Simulation summary

At the rev-vdW-DF2//r²SCAN+rVV10 level, Ta(NMe2)5 adsorbed on Si(111), with one CH3 on each top Si atom (coverage 0.87 per nm², intact) (remark: not checked against measurements) shows an E_slab+ads − E_slab − E_ads,free of -0.57 eV.
At the DLPNO-CCSD(T)/CBS//B3LYP-D4 plus ωB97M-V/SMD solvation level, the aq. reaction forming SbF(OH)₂ plus Sb(OH)₃ from HF plus Sb(OH)₂(OSb(OH)₂) (undissociated molecules at 1 mol/L in pure water, no explicit solvent) (remark: checked against only a few measurements; the continuum hydrates HF too weakly) shows a Δ_rG(25 °C) of -36.3 kJ mol⁻¹.
According to r²SCAN+rVV10, a substrate-free ZrO₂ film with a thickness of 8 cation layers, cut parallel to the (010) plane of the polar Pca21 crystal (polar axis c, bare) (remark: not checked against measurements) has a cation interlayer distance d_1,2, counted from the surface and averaged over the two sides of the slab of 2.276 Å, a cation interlayer distance d_2,3, counted from the surface and averaged over the two sides of the slab of 2.712 Å, a cation interlayer distance d_3,4, counted from the surface and averaged over the two sides of the slab of 2.347 Å and a cation interlayer distance d_4,5, counted from the surface and averaged over the two sides of the slab of 2.706 Å.
At the DD-PBE0 on HSE06 geometries level, a N–N defect pair (Nᵢ–Nᵢ) in GaN (gallium(III) nitride) (charge +1, spin 1/2, about C1 symmetry, nucleus: Ga with 4 N at 1.93 to 1.94 Å, 2.72 Å from the atom with the most spin) shows a C_Q(⁶⁹Ga) of 15.9 MHz and a Voronoi spin population of the atom of 0.007 electrons.
At the B2GP-PLYP-D3(BJ)//ωB97X-D3(BJ) level, gaseous Mo(PF3) (name: (trifluorophosphine)molybdenum) (remark: the triplet is spin-contaminated, so the true gap may differ much; a ground state's spin is unsure) shows a ΔE(quintet → triplet) excluding zero-point energy of 0.50 eV.
According to r²SCAN, a Zn atom (bonded to 3 O; 3.38 Å from the defect) at an O vacancy holding one H (charge -1; as H on metal; the missing O was bonded to 3 In; nearest metals In at 2.0 Å, In at 2.2 Å, In at 2.3 Å, Ga at 3.2 Å and Zn at 3.6 Å) in InGaZnO₄ in a low-density amorphous state at 4.75 g/cm³ (remark: such values missed their lab check; a learned potential made the glass; it may ionize in a larger cell; metals trap two of the electrons, and in HSE06 such forms are almost never as stable as charge +1) has a ⁶⁷Zn quadrupolar coupling constant C_Q of 50.8 MHz and an EFG tensor asymmetry of 0.65.
According to RPBE at r²SCAN's lattice, a N–Si defect pair (Nᵢ–Si_Hf) in baddeleyite-type hafnium dioxide (charge +1, C1 symmetry) has a length of the shortest N–O bond at the defect center of 1.420 Å and an average distance between the defect Si atom and 3 neighboring O atoms of 1.646 Å.
At the harmonic transition-state theory on r²SCAN+rVV10//rev-vdW-DF2 level, the Ti(NH₂)Cl₂ + H → Ti(NH₂)Cl + HCl reaction with all species adsorbed on N/Ti-terminated TiN(100) (remark: the same calculation in rev-vdW-DF2 missed its lab check on barriers; only an estimate, as no saddle converged; a reactant or product has no intact minimum) shows a log10 of the forward rate constant in s⁻¹ at 200 °C, per site at unit coverages of -10.9, a log10 of the forward rate constant in s⁻¹ at 300 °C, per site at unit coverages of -6.6 and a log10 of the forward rate constant in s⁻¹ at 400 °C, per site at unit coverages of -3.5.
At the LAK on r²SCAN+rVV10 geometries level, 2H-MoS₂:Nb (P63/mmc, 12.5% Mo-site substitution, [Nb] = 2.3×10²¹ cm⁻³) (bulk layered crystal, periodic array of neutral dopants, at the undoped r2SCAN+rVV10 lattice, no spin-orbit coupling) (remark: not checked against measurements) shows an Ω_cell × rms hole–dopant matrix element M_kk′ for k and k′ 1.14 Å⁻¹ apart at 0.90 eV from the band edge of 67 eV Å³.
According to LC-ωPBE-D3(BJ)/SMD//B3LYP-D4, the hydrolysis in liquid water of the Si–O linkage of a Si(CH₃)(OH)₂-OSi(OH)₃ cluster representing a low-dielectric-constant organosilicate (3 further explicit waters, in pure water, associative path) (remark: this method missed its lab check; the change with temperature is unreliable) has a log10 of the Eyring rate constant per bond (s⁻¹) in pure water at 80 °C of -3.9 and a log10 of the Eyring rate constant per bond (s⁻¹) in pure water at 160 °C of -2.7.
At the rev-vdW-DF2 level, Al(CH3)2Cl adsorbed on Al-terminated Al3Ti(110) (remark: this method missed its lab check; an adsorbate has partly split; some starts fell apart, so it may be short-lived) shows a chemisorption or physisorption energy (negative if bound) of -1.05 eV and a ΔE_f [Al(s), CH₄(g), HCl(g), H₂(g) reference] of -0.90 eV.
At the ωB97M-V without VV10//ωB97X-D3(BJ) level, gaseous ZrCl(OMe)2 (name: chlorodimethoxozirconium) (remark: not checked against measurements) shows a mean static electronic polarizability volume α′ of 14.9 Å^3.
At the HSE level, a vacancy on the O sublattice (VO) in θ-aluminium oxide (charge +1, spin 1/2, on the O site with 3 Al at a mean 1.83 Å, about Cs symmetry) (remark: this charge is never the stable one) shows a total spin population on the Al atoms of 0.69 electrons and a total spin population on the O atoms of 0.31 electrons.
According to GGA-PBEsol, hexagonal ZnO (zinc(II) oxide) (P6₃mc) (wurtzite structure, in tension along [0001], other stresses relaxed) has a true stress at 15% elongation of 26.0 GPa, a true stress at 16.5% elongation of 27.2 GPa, a true stress at 17.5% elongation of 26.9 GPa, a true stress at 18.1% elongation of 25.9 GPa, a true stress at 18.8% elongation of 6.10 GPa and a true stress at 20% elongation of 4.86 GPa.
At the HISS level, a vacancy–Si defect pair (VAs–SiGa) in GaAs (gallium(III) arsenide) (net spin 0 μB at charge +2 and 1 μB at charge +1, in a metastable form at charge +2) (remark: one charge is never the lowest (negative U); the pair isn't bound at some charges; such values missed their lab check) shows a Franck–Condon relaxation energy in charge state +2 after a vertical transition from charge state +1 of 1.19 eV and a Franck–Condon relaxation energy in charge state +1 after a vertical transition from charge state +2 of 0.27 eV.
At the r²SCAN level, a Zn atom (bonded to 4 O and 1 H; to 4 O without the defect; 1.87 Å from the defect) at interstitial H (charge -1; as H on metal; nearest metals In at 1.8 Å, Zn at 1.9 Å, In at 2.3 Å, Ga at 2.5 Å and Zn at 3.4 Å) in amorphous indium gallium zinc oxide with an atomic ratio of In:Ga:Zn = 5:1:3 (remark: such values missed their lab check; a learned potential made the glass; usually not the lowest form at this charge; the sign means little, as η is near 1) shows a ⁶⁷Zn quadrupolar coupling constant C_Q of -12.7 MHz and an EFG tensor asymmetry of 0.98.
At the rev-vdW-DF2 level, the surface step AlH₃* + ScBr₃* → AlH₃Br* + ScBr₂* on the Al/Sc-terminated (111) face of Al₃Sc (remark: this method puts whole depositions too far uphill) shows a reaction energy E_rxn, non-interacting separate adsorbates of 1.16 eV.
According to r²SCAN ΔSCF on r²SCAN+rVV10 geometries, an Al atom (bonded to 3 I) of gaseous aluminium triiodide (AlI3) (isolated molecule) (remark: its lab check passed, but lacked some of these elements; its calibration, in a metal, may not carry over) has an Al 2p3/2 BE (vs. E_vac, one-point calibration to experiment) of 81.67 eV.
According to r²SCAN+rVV10, tetrakis(dimethylamido)hafnium adsorbed on a full inhibitor layer of acetic acid (bound by AcOH → C2H3O2* + ½ H2; 6.8 per nm²), less one molecule per cell, on Co (0001), bare (1.47 nm² cell) (remark: the inhibitors move aside, over an unknown barrier) has a smallest adsorbate–inhibitor H–H separation of 2.22 Å, a precursor Hf height above the top non-hydrogen atom of the undisturbed layer of 3.9 Å and a net molecular charge in the adsorbed state (Bader partitioning) of 0.01 e.
At the r²SCAN on PBEsol geometries level, randomly placed H atoms on N sites in W2N (I41/amd) (3.1 per 100 lattice sites, or 9% of the N sites) shows an estimated relative weight of W states in the Fermi-level PDOS of 94 %, an estimated relative weight of N states in the Fermi-level PDOS of 6 % and an estimated relative weight of H states in the Fermi-level PDOS of 0.0 %.
At the r²SCAN level, an O atom (bonded to 1 In and 2 Ga; 2.72 Å from the defect) at an O vacancy holding one H (charge -1; as H on metal; the missing O was bonded to 3 In; nearest metals In at 1.7 Å, In at 1.9 Å, In at 2.4 Å, Ga at 3.4 Å and In at 3.4 Å) in amorphous ternary oxide containing indium and gallium in a mole ratio of 1 to 1 (remark: not checked against measurements; a learned potential made the glass; metals trap two of the electrons, and in HSE06 such forms are almost never as stable as charge +1; without the cell's charged background, about 0.2 eV higher per unit of positive charge; with the core hole its sign may differ) shows an initial-state ΔBE(O 1s) vs. the O mean in the defect-free film of -0.13 eV and an initial-state contribution to the O 1s binding energy shift, referenced to the same atom with no defect present of -0.14 eV.
According to rev-vdW-DF2, dissociation of H from adsorbed SiHOC(CH₃)(CHC(CH₃)(O)), leaving SiOC(CH₃)(CHC(CH₃)(O))* with H* also adsorbed, at Ir(111) (remark: not checked against measurements) has a reaction energy E_rxn, non-interacting separate adsorbates of 0.01 eV.
According to RPBE ΔSCF on r²SCAN+rVV10 geometries, a C atom (bonded to H, 2 C and Mo, and to Mo of the surface; C-C 1.43 to 1.48 Å, C-Mo 2.24 Å, C-surface Mo 2.32 Å) of intact adsorbed Mo(C6H6)2 on bare (110)-oriented molybdenum surface (coverage 0.89 per nm²) (remark: not checked against measurements; partly dissociated, with a bond stretched by over 18%; at best metastable, as a reacted form is lower) has a core-level C 1s binding-energy shift (relative to C bonded to H, 2 C and Mo in gaseous Mo(C6H6)2, after adding the adsorbate-free surface's work function) of -0.74 eV.
At the r²SCAN+rVV10 level, Ca-Si co-doped h-BN-like AlN (8.33% Ca, 8.33% Si of cation sites), constrained to be planar (clamped to the wurtzite phase's (0001) plane at +1% biaxial strain, one quasi-random Al40Ca4Si4N48 cell) (remark: not checked against measurements) shows an a lattice parameter of 3.172 Å and a c-axis lattice constant of 4.412 Å.